Within AM05, Ca₆Zn₅Sn in Immm is found to have a formation energy of -0.2 eV/atom.

Within DFT (PBEsol), V_W⁰ (next to 1 Mo, 3 Nb and 4 W) in Nb₂W₃Mo₂ in R3̄m (28-atom cell, from the pure elements) is found to have a formation energy of 4.2 eV.

Within DFT (PBEsol), the (100) surface of Ni2CuIn in I4/mmm (3.8 Å film) is found to have a work function of 4.6 eV.

Ir₄CuGa₃ in I4/mmm was studied in PET-OMat-S (machine-learned potential), where its lowest optical phonon at the zone centre (negative if imaginary) equals 83.77 cm⁻¹.

Within HSE03, Cl_Br in a sheet of Sr₂SeBr₂ (1 in 14) (remark: doubtful: the step to a band edge, which was taken from another method's bands, may not hold here) is found to have a calculated widest gap near the Fermi level of 4.075 eV and a calculated gap between filled and empty levels of 4.075 eV.

the MgZrRh (100) surface in Pnma (11.1 Å film) was studied in hybrid DFT (HSE06) (remark: doubtful: it includes the strain energy of another functional's geometry), where its surface energy equals 1.8 J/m2.

Bi_Y in Y₂C₃N₆ in R3̄c (1 in 8) was studied in TASK, where its calculated widest gap near the Fermi level equals 4.509 eV and its calculated gap between filled and empty levels equals 4.509 eV.

A neutral Ta vacancy in Ta2WSi2 in P4/mbm (30-atom cell, from the pure elements) was studied in PET-OMAD-S (machine-learned potential), where its formation energy equals 2.0 eV.

Rh_Co in A15 V₃Co (1 in 8) was studied in DFT (r2SCAN), where its density of states within about 0.4 eV of the Fermi level equals 0.934 states/eV per atom.

Within optB88-vdW, a neutral Nb vacancy in TiNbO4 in Pmma (24-atom cell) is found to have a density of states within about 0.4 eV of the Fermi level of 0.182 states/eV per atom, a spin polarisation near the Fermi level of -71.92 %, a net spin moment of the cell of 1 μB and a largest spin moment on one atom of 0.401 μB.

V_Hg⁰ (next to 1 As and 1 Cl) in Hg₂AsCl₂ in C2/m (40-atom cell) was studied in HSEsol, where its calculated widest gap near the Fermi level equals 1.345 eV and its calculated gap between filled and empty levels equals 0.526 eV.

the Fe₂Ir (100) surface in C2/m (4.2 Å film) was studied in DFT (r2SCAN), where its work function equals 4.4 eV.